We ran LDA on NaBeP [P-6m2, no. 187] (remark: doubtful: it includes the strain energy of another functional's geometry) and found that its energy of formation is -0.45 eV per atom.
When Ba2SrCa [R3m, no. 160] is calculated with SevenNet-l3i5 (machine-learned potential), the energy of formation is 0.01 eV per atom.
When Ge3C [R-3m, no. 166] is calculated with r2SCAN, the energy of formation is 0.56 eV per atom.
We ran PET-OMat-S+D3(BJ) (machine-learned potential) on InGa2AlSe6 [C2/c] and found that its energy of formation is -0.56 eV per atom.
We ran PBEsol on Ti2GaGe3 [Amm2, no. 38] and found that its energy of formation is -0.54 eV per atom.
When C3Sn3Si2 [Cm, no. 8] is calculated with mBEEF (remark: doubtful: it includes the strain energy of another functional's geometry), the energy of formation is 0.61 eV per atom.
When Yb2Sb4O8BrCl [I4/mmm, no. 139] is calculated with PBEsol, the energy of formation is -1.89 eV per atom.
Experimentally, YAlO3 (Pnma) has a formation enthalpy of -1813.4 kJ/mol (perovskite, 298 K). We ran MACE-MPA-0 (machine-learned potential) on YAP (YAlO3) and found that its energy of formation is -3.46 eV per atom.
We ran PBEsol+D3(BJ) on KMgSbBr4Cl2 [C2, no. 5] (remark: doubtful: it relaxed to a cell whose proportions differ from the given one's by over 8%) and found that its energy of formation is -1.68 eV per atom.
We ran HSE06 on Ca3Zn [Pnma, no. 62] (remark: doubtful: it includes the strain energy of another functional's geometry) and found that its energy of formation is -0.10 eV per atom.
When Y3Sc2InN6 [Pmm2, no. 25] is calculated with HSE06 (remark: doubtful: it includes the strain energy of another functional's geometry), the energy of formation is -1.57 eV per atom.
We ran PBEsol on InGaAl6Sb8 [Cm] and found that its energy of formation is -0.09 eV per atom.
We ran rVV10 on Hf6Ga2N [P-3m1, no. 164] and found that its energy of formation is -0.52 eV per atom.
When Rh5Ni4 [I4/mmm, no. 139] is calculated with r2SCAN+rVV10 (remark: doubtful: it includes the strain energy of another functional's geometry), the energy of formation is 0.04 eV per atom.
When K2RuBr6 [C2/m, no. 12] is calculated with r2SCAN, the energy of formation is -1.26 eV per atom.
When CdHg3ZnTe5 [R3m] is calculated with r2SCAN, the energy of formation is -0.33 eV per atom.